Simulation summary

C5H4N2O4Zn (space group P2_1/c) was studied in r²SCAN+rVV10, where its electron mass (along c) equals 5.9 m_e. RhAl6 (space group Cmcm) was studied in DFT-r2SCAN, where its states at the Fermi level equals 0.35 per eV per atom. LaPt2Cu (space group R-3m) was studied in DFT-r2SCAN, where its interband ε2 (3 eV) equals 11 and its interband ε2 (5 eV) equals 7.3. Within DFT-r2SCAN, Pd4PtSn10 (space group R-3m) is found to have an interband ε2 (0.5 eV) of 47, an interband ε2 (0.75 eV) of 31, an interband ε2 (1 eV) of 20, an interband ε2 (1.25 eV) of 17, an interband ε2 (1.5 eV) of 22 and an interband ε2 (2 eV) of 31. TlNiCoCl6 (space group P312) was studied in r²SCAN+U+rVV10, where its volume equals 25 Å³/atom. Within DFT-r2SCAN, Zr2Ru3Al (space group P4/mmm) is found to have a mean interband ε2 from 800 to 2500 nm of 14. Within r²SCAN+rVV10, Bi3IrS6 (space group P2_1/m) is found to have an elastic constant (C11) of 67.9 GPa, an elastic constant (C12) of 25.2 GPa, an elastic constant (C13) of 21.6 GPa, an elastic constant (C22) of 126 GPa, an elastic constant (C23) of 26.9 GPa and an elastic constant (C33) of 53.9 GPa. Na2CaS3 (space group P-1) was studied in DFT-r2SCAN, where its mean Bader charge (Na) equals 0.86 e, its mean Bader charge (Ca) equals 1.50 e and its mean Bader charge (S) equals -1.07 e. Rb3ScS3 (space group C2/m) was studied in r²SCAN+rVV10, where its nearest neighbours (Sc–S) equals 2.39 Å and its nearest neighbours (Rb–S) equals 3.16 Å. Rh(O2)F4 (space group P-1) was studied in DFT-HSE06, where its sizes of the largest moments within atomic spheres (O) equals 0.54 μB, its sizes of the largest moments within atomic spheres (Rh) equals 0.49 μB and its sizes of the largest moments within atomic spheres (F) equals 0.15 μB. Within DFT-r2SCAN, Sr2RhIrZn6 (space group R-3m) is found to have a mean Bader basin volume (Sr) of 21.0 Å³, a mean Bader basin volume (Rh) of 23.6 Å³, a mean Bader basin volume (Ir) of 28.6 Å³ and a mean Bader basin volume (Zn) of 19.8 Å³. Within DFT-HSE06, CsCrP2Se2S5 (space group C2) is found to have a calculated band gap of 2.9 eV. Ba2MgGa2As4 (space group C2/m) was studied in r²SCAN+rVV10 shifted to the HSE06 gap, where its refractive index at 589 nm (at 3° from c) equals 3.75, its refractive index at 589 nm (along b) equals 3.75 and its refractive index at 589 nm (nearly perpendicular to the bc plane) equals 4.19. Within DFT-r2SCAN, FrTl3Br4 (space group Cmmm) is found to have a r2SCAN gap without the coupling of 2.91 eV. Within DFT-r2SCAN, DyNiAl2 (space group Cmcm) is found to have a nearest neighbours (Ni–Al) of 2.44 Å and a nearest neighbours (Dy–Ni) of 2.81 Å. Within r²SCAN+U, Be2CoCl6 (space group C2/c) is found to have a magnetic moment of 0.0 μB/atom. Within r²SCAN+rVV10, CdGaAlTeS3 (space group P1) is found to have a field gradient Vzz (Al) of 0.68 ×10²¹ V/m², a field gradient's asymmetry (Al) of 0.09, a quadrupole coupling size (Al) of 2.43 MHz, a highest NQR line (Al) of 0.727 MHz, a field gradient Vzz (Te) of -22.3 ×10²¹ V/m² and a field gradient's asymmetry (Te) of 0.80. Ba2ThO4 (space group Pbam) was studied in r²SCAN shifted to the HSE06 gap, where its onset of direct absorption at 1 per μm equals 4.87 eV, its calculated onset above band gap equals 0.33 eV, its onset of direct absorption at 10 per μm equals 5.39 eV, its direct absorption at 589 nm equals 0.00 per μm and its efficiency of an ideal solar cell 0.5 μm thick by direct absorption equals 0.0 %. Na3VP3O9N (space group P213) was studied in r²SCAN+U, where its field gradient Vzz (V) equals 8.41 ×10²¹ V/m², its field gradient's asymmetry (V) equals 0.00, its quadrupole coupling size (V) equals 10.6 MHz, its highest NQR line (V) equals 2.27 MHz, its field gradient Vzz (P) equals 4.19 ×10²¹ V/m² and its field gradient's asymmetry (P) equals 0.73. Ni7Pt4Ge (space group Cm) was studied in DFT-r2SCAN, where its mean Bader basin volume (Ni) equals 10.4 Å³, its mean Bader basin volume (Pt) equals 16.5 Å³ and its mean Bader basin volume (Ge) equals 12.3 Å³. Ta3W4 (space group I4/mmm) was studied in DFT-r2SCAN, where its volume equals 17 Å³/atom. Within DFT-r2SCAN, D03 Fe3Ga (space group Fm-3m) is found to have a states at the Fermi level per eV per atom of its element (Fe 3d) of 1.37, a states at the Fermi level per eV per atom of its element (Ga 4s) of 0.047 and a states at the Fermi level per eV per atom of its element (Ga 4p) of 0.29. BaPd2InGe (space group P4/nmm) was studied in DFT-r2SCAN, where its shear modulus equals 19.1 GPa, its Young's modulus equals 53.0 GPa, its Poisson ratio equals 0.38, its density equals 7.90 g/cm³, its hydrostatic bulk modulus equals 76.5 GPa and its universal anisotropy index equals 1.6. Within DFT-r2SCAN, Y2MgS4 (space group Pnma) is found to have an energy above hull of 23 meV/atom, a cohesive energy of 5.29 eV/atom and a density of 3.17 g/cm³. In the lab, Y2MgS4 (Pnma) shows a density of 3.62 g/cm³ (α, Yb3S4 type, low-temperature modification, direct density measurement).